When Ga4ScAl3O12 in P1 is calculated with WC (remark: doubtful: it includes the strain energy of another functional's geometry), the energy of mixing ΔE_mix (reference states: GaAlO3 and GaScO3, both in space group Cm) is -6.681 meV atom⁻¹. When AlScGa2O6 in P1, triclinic is calculated with HSE (remark: doubtful: it includes the strain energy of another functional's geometry), the energy of mixing ΔE_mix (reference states: GaAlO3 and GaScO3, both in space group Cm) is 3.167 meV atom⁻¹.